Simulation summary

According to r2SCAN meta-GGA, tetragonal Mg3TaO2N2 (P4/mmm) has a smallest principal plasma frequency ħω_p of 4.06 eV, an intermediate-to-maximum principal plasma frequency ratio of 1, a planar-surface αs of 39 %, a T_vis (daylight, 10 nm thick film) of 96 %, a negative of the ratio of the real to the imaginary part of the permittivity at 633 nm of 2.89 and an optical reflectance for 633 nm light of 57 %. According to r²SCAN+rVV10, rhombohedral Rb11Ag3O5 (R-3m) has a smallest principal plasma frequency ħω_p of 0.09 eV, an intermediate-to-maximum principal plasma frequency ratio of 1, a planar-surface αs of 63 %, a T_vis (daylight, 10 nm thick film) of 86 %, a negative of the ratio of the real to the imaginary part of the permittivity at 633 nm of 0.00 and an optical reflectance for 633 nm light of 12 %.